At the HSE06 ΔSCF on r²SCAN geometries level, Hf on Al's site next to interstitial N in wurtzite AlN in P63mc (charge 0, atom: Al with 5 N at 1.90 to 1.93 Å, 1.9 Å from the defect) (remark: such values missed their lab check, which had only other elements) shows a binding-energy shift of the Al 2p photoemission peak from its position in the defect-free material of -0.18 eV.
According to DD-r²SCAN, the Li_{Ga}–v_{O} pair in β-gallium(III) oxide (4 O around the Ga site (mean 1.84 Å) and 3 Ga around the O site (mean 1.91 Å), M = 1 μ_B for charge +1, 0 μ_B for charge 0) has a (+/0) thermodynamic transition level above the valence band edge of 1.77 eV and a (+/0) thermodynamic transition level below the conduction band edge of 3.77 eV.
At the optB88-vdW//rev-vdW-DF2 level, the reaction NiCl2* + H* → NiCl* + HCl* on Ni(111) (remark: the same calculation in rev-vdW-DF2 missed its lab check; the saddle is only one stage's, and another may be higher; DFT didn't follow the whole path) shows a reaction barrier referenced to the separately adsorbed reactants of 1.78 eV.
At the LAK on r²SCAN geometries level, an O atom (bonded to 1 In and 2 Ga; 2.96 Å from the defect) at an O vacancy holding one H (charge +1; as H on metal; the missing O was bonded to 1 In and 3 Ga; nearest metals Ga at 1.9 Å, Ga at 1.9 Å, Ga at 2.2 Å, In at 2.3 Å and Ga at 3.4 Å) in amorphous InGaO_x (In/Ga = 1/2) (remark: such values missed their lab check; a learned potential made the glass; the sign means little, as η is near 1) shows a NQCC C_Q for ¹⁷O of 4.32 MHz.
At the r²SCAN molecular dynamics level, a recoiling B atom in BN in F-43m (bonded to 4 N, 184-atom cell at 0 K, kicked along [1 1 0.17], 28° from pointing at a bonded neighbour, on a line that passes 0.3 Å from the B atom 2.5 Å ahead) (remark: not checked against measurements) shows an excess energy of the relaxed damaged cell over the undamaged cell following a recoil of 51.4 eV of 14.17 eV.
According to DD-r²SCAN, the Ge_{Si}–H_{i} pair in beta-silicon nitride (spin state with total moment 0 μB for defect charge +1 and 1 μB for defect charge 0) (remark: it has rearranged away from the named sites; one charge is never the lowest (negative U); one vibration describes it poorly; from an extrapolated curve; such values missed their lab check) has a Huang–Rhys factor in charge state 0, starting from the geometry of charge state +1 of 79.
At the HSE06 on r²SCAN geometries level, a Zn atom (with a share of the trapped electrons; neighbours O at 1.94, 1.98 and 2.00 Å; nearest metal Zn at 2.50 Å; 1.76 Å from the defect) at an O vacancy with one H 3.9 Å away (charge -1; as H on metal; the missing O was bonded to 4 Zn; the metals nearest to the vacant site are Zn at 1.6 Å, Zn at 1.8 Å, Zn at 1.9 Å, Zn at 2.1 Å and Zn at 2.9 Å) in amorphous GaZnO_x (Ga/Zn = 1/2) (remark: such values missed their lab check; a learned potential made the glass; it may ionize in a larger cell; metals trap two of the electrons, and in HSE06 such forms are almost never as stable as charge +1) shows a ⁶⁷Zn quadrupolar coupling constant C_Q of 14.0 MHz and an EFG asymmetry parameter η of 0.49.
According to HSE06 on r²SCAN geometries, an O atom (bonded to 3 Ga; 3.38 Å from the defect) at interstitial H (charge +1; as a hydroxyl; nearest metals Zn at 2.3 Å, Ga at 2.4 Å, Zn at 2.8 Å, Ga at 3.0 Å and Ga at 3.1 Å) in amorphous GaZnO_x (Ga/Zn = 2/1) (remark: such values missed their lab check; a learned potential made the glass) has a NQCC C_Q for ¹⁷O of 6.59 MHz.
At the TASK on r²SCAN+rVV10 geometries level, a shorted metal-ferroelectric-metal structure of Pca2_1 Hf0.5Zr0.5O2(001) with N-terminated TiN(111) as top and bottom electrodes (thickness 8 cation planes, ordered alloy, NaCl-type TiN strained to the film, abrupt single-domain model, cubic fluorite as the polarization reference, top interface with 1/2 additional H per outermost cation, polarization up (toward the top)) (remark: the same calculation in HSE06 missed its lab check; an electrode reconstructed) shows an n-type SBH (polarization away from the interface) of 3.09 eV, a Schottky barrier for electrons Φ_Bn (P toward the contact) of 4.39 eV, a φ_Bp at the interface where P points from the electrode into the film of 2.29 eV and a hole barrier height for polarization directed toward the interface of 0.98 eV.
According to PBEsol ΔSCF on r²SCAN geometries, the Cd_{In}–O_{P} pair in zinc-blende indium(III) phosphide in F-43m, cubic (charge 0, atom: P with 3 In at 2.53 to 2.56 Å and 1 Cd at 2.54 Å, 2.5 Å from the defect) (remark: such values missed their lab check, which had only other elements; HSE06 may give another structure; one k-point can split like atoms by about 0.3 eV) has a binding-energy shift of the P 2p photoemission peak from its position in the defect-free material of -0.19 eV.
According to PBE0-D3(BJ)/SMD//B3LYP-D4 with no outer waters, the aqueous conversion of [RuO2(C6H6O7)(H2O)] (trigonal bipyramidal, triplet, ligand bound by 1 alcohol O and 1 carboxyl O, protonated at carboxyl O ×2) to [RuO2(C6H6O7)(H2O)2] (octahedral, triplet, ligand bound by 1 alcohol O and 1 carboxyl O, protonated at carboxyl O ×2) (balanced by liquid water; ligand, in any protonation state: citrate) (remark: not checked against measurements) has a ΔG° at 25 °C of 26.0 kJ/mol.
According to G0W0@ωB97X-D3(BJ)//ωB97X-D3(BJ), gaseous BF3(SMe2) (name: (dimethyl sulfide)trifluoroboron) (remark: not checked against measurements) has an IE of occupied level 14, numbered from the top with degenerate levels merged of 21.1 eV, an IE of occupied level 15, numbered from the top with degenerate levels merged of 24.0 eV, an IE of occupied level 16, numbered from the top with degenerate levels merged of 26.3 eV, an IE of occupied level 17, numbered from the top with degenerate levels merged of 36.5 eV and an IE of occupied level 18, numbered from the top with degenerate levels merged of 37.6 eV.